We ran r2SCAN on Cu₂ZnGeS₂Te₂ (Fmm2) and found that its average DOS within approximately ±0.4 eV of the Fermi level is 0.118 states/eV per atom.

When Pd replacing Au in PtAuGa<sub>2</sub> (P-3m1) (1/9 substitution) is calculated with r2SCAN+SOC, the average DOS within approximately ±0.4 eV of the Fermi level is 0.334 states/eV per atom.

When a (001)-oriented surface of NaCl-type ThN (t<sub>film</sub> = 7.7 Å) is calculated with r2SCAN, the E<sub>surf</sub> is 1.30 J m⁻².

When Cs<sub>2</sub>MoCl<sub>4</sub>I<sub>2</sub> (I4/mmm) is calculated with HSE06, the calculated occupied-unoccupied gap is 1.271 eV and the largest atomic spin magnetic moment is 1.720 μB.

When a (100)-oriented surface of Zn<sub>5</sub>Se<sub>2</sub>Te<sub>3</sub> (Imm2) (t<sub>film</sub> = 6.3 Å) is calculated with r2SCAN+D4+SOC (remark: doubtful: it includes the strain energy of another functional's geometry), the E<sub>surf</sub> is 0.45 J m⁻².

When a neutral La vacancy in CaLa<sub>6</sub>Te<sub>8</sub> (I4/mmm) (vs. pure elements, 30 atoms/cell) is calculated with TM (remark: doubtful: it includes the strain energy of another functional's geometry), the E<sub>f</sub> is 2.59 eV.

When a (100)-oriented slab of Y<sub>2</sub>HfGa<sub>2</sub> (ca. 14 Å thick, in the ordered crystal's own setting, outermost Ga sites occupied by In) is calculated with HSE06, the calculated electronic band gap is 0.00 eV.

When Y2MnSnO6 (R3) is calculated with DD-RSH-CAM, the calculated largest spacing between adjacent energy levels near the Fermi level is 4.760 eV, the calculated occupied-unoccupied gap is 4.760 eV and the largest atomic spin magnetic moment is 4.476 μB.